* film of In(001) on Ni2B(211), fit 4: r2SCAN+rVV10 work of separation 2.41 J/m², shortest distance across 2.50 Å, contact potential -1.28 eV
* film of Li(110) on Cu3Al(001), fit 4: r2SCAN+rVV10 work of separation 1.97 J/m², shortest distance across 2.37 Å, contact potential -1.61 eV
* Im-3m Nb(110) on P42/mnm RuO2(110): r2SCAN+rVV10 work of separation 4.58 J/m², shortest distance across 1.90 Å, contact potential -0.676 eV
* CrIr on an amorphous Al2O3 substrate: r²SCAN (remark: a learned potential made the glass) work function of the parted electrode 4.49 eV, unrelaxed work of separation 2.05 J/m²